Simulation summary

Task: estimate the r2SCAN result for In3BP3Sb [Amm2].
Answer: ΔEf -0.13 eV per atom

Q: What does r2SCAN give for PdZr2H2 [I4/mmm]?
A: The ΔEf is -0.60 eV per atom.

Q: What does PET-MAD-S 1.6 (machine-learned potential) give for Ta2Pd [P4/nmm]?
A: The ΔEf is -0.23 eV per atom.

Task: estimate the HSE06 result for double perovskite ReBa2LiO6 [Fm-3m].
Answer: ΔEf -2.34 eV per atom